First-principles data

Crystal; Space group; Case; Theory; Remark; Maximum local spin moment [μB]
Ca2TiRuO6; P4/mmm, No. 123; -; PBE; doubtful; 0.486
SrFe2ZrO6; P4/mmm, No. 123; at p = 12 GPa; HSE06; -; 0.873